reaction Ru(CH3)Cp(CO)2(g) + 2 H2(g) → Ru(s) + 3 C2H4(g) + 2 CO(g)
functional: r²SCAN+rVV10//rev-vdW-DF2
remark: this method missed its lab check, putting depositions too far uphill
ΔE<sub>rxn</sub> (electronic): 2.19 eV
Δ<sub>r</sub>G at 200 °C, p<sub>i</sub> = 1 bar for every gas: 0.58 eV
Δ<sub>r</sub>G at 300 °C, p<sub>i</sub> = 1 bar for every gas: 0.22 eV
Δ<sub>r</sub>G at 400 °C, p<sub>i</sub> = 1 bar for every gas: -0.12 eV

pristine (-111) facet of m-HfO<sub>2</sub>, Cl atom (bonded to Hf, and to 2 Hf of the surface) of intact adsorbed HfCl4, areal coverage of 0.76 per square nanometer
functional: r²SCAN+rVV10
remark: partly dissociated, with a bond stretched by over 18%
d(Cl–Hf): 2.75 Å
smallest r(Cl–Hf) to a substrate atom: 2.91 Å
maximum Cl–Hf bond distance to the substrate: 3.04 Å
z coordinate relative to the highest non-hydrogen atom of the slab without adsorbate: 1.1 Å

IrAl (Pm-3m), γ-line for a rigid shift of 1/2[1-11] on the (110) plane, biaxially stretched by 2% in the plane
functional: r2SCAN
Burgers vector magnitude of the slip: 2.644 Å

Si(111):Cl, one Cl on each top Si atom, after substituting F for 2.6 Cl per nm², removal of one surface atom as SiF(g), A = 1.15 nm² per surface cell
functional: rev-vdW-DF2//r²SCAN+rVV10
remark: not checked against measurements; an upper bound
lowest removal energy found among the sites, with any ligands supplied by the surface: 5.56 eV